When the (P_C–Mg_Si) defect complex in 4H-SiC (on the quasi-cubic site of C and the quasi-cubic site of Si, net spin 3 μB at charge +2 and 2 μB at charge +1) is calculated with r2SCAN (remark: the spin is unsure; one charge would lose its carrier to a band; such values missed their lab check), the relaxation energy in charge state +2, from the equilibrium geometry of charge state +1 is 0.24 eV, the mean number of phonons emitted (Huang–Rhys factor) on relaxing in charge state +2 from the charge +1 geometry is 4.0, the ħω_eff, charge state q = +2, along the +2/+1 configuration coordinate is 48 meV, the relaxation energy in charge state +1, from the equilibrium geometry of charge state +2 is 0.25 eV, the mean number of phonons emitted (Huang–Rhys factor) on relaxing in charge state +1 from the charge +2 geometry is 3.9 and the ħω_eff, charge state q = +1, along the +2/+1 configuration coordinate is 51 meV.

When an O atom (bonded to 1 Al at 1.76 Å, 1 Hf at 2.09 Å and 1 Zr at 2.12 Å; 5.1 Å from the defect's centre; 0.1 Å into the orthorhombic Hf0.5Zr0.5O2 from the interface) at interstitial O (charge 0; 4.1 Å into the amorphous Al2O3 from the interface) in a stack of interface model of orthorhombic Hf₀.₅Zr₀.₅O₂(100) on a-Al₂O₃ is calculated with HSE06 (remark: one small model of the interface; the alloy is an ordered stand-in; a lower structure may be missing), the ground-state O partial charge from intrinsic atomic orbitals is -0.82 e.

We ran DD-r2SCAN on the (Cd_Ga–Cd_Ga) defect complex in GaN (total magnetic moment 2 μB for q = 0 and 1 μB for q = -1) (remark: from an extrapolated curve; such barriers missed their lab check, and real ones can be far lower) and found that its classical h⁺ capture barrier (CCD curve crossing, q_initial = -1) is 0.13 eV and its E_b (Marcus), hole capture, q = -1 is 0.05 eV.

When the ligand transfer O* + PF5 → O-PF4* + F*, which hands F to a top Mo atom (originally bonded to 6 O) on MoO₃(010) (α phase, bare surface) (lateral cell area of 1.29 nm²) is calculated with r2SCAN+rVV10 (remark: not checked against measurements; the ligand ends on another atom; the slab may be too thin), the reaction energy ΔE_r from the isolated reactants to the product is 0.38 eV.